Calculations on a surface Ge atom (bonded to 2 Si and Ge, and to S of the adsorbate; 0.5 Å below the adsorbate-free surface's top heavy atom) beside reacted SF6 (split into F3S (on Ge), F (on Ge) and 2 × F (on Si)) on bare Si0.5Ge0.5(100), with buckled dimers (p(2×2)) (coverage 0.82 per nm²) with r2SCAN+rVV10 (remark: one random arrangement of the alloy; other products may be lower) yield a minimum Ge–Si bond length of 2.39 Å, a max. Ge-Si bond distance of 2.46 Å, a bond distance R(Ge–Ge) of 2.44 Å and a Ge–S bond length to the adsorbate of 2.34 Å.